First-principles data

Calculations on NaAlSbH (space group R-3m) with r²SCAN yield a mean electron mass of 0.29 m_e.
With r²SCAN, we obtain for AgCdVO4 (space group Pnma) a mean electron mass of 0.92 m_e.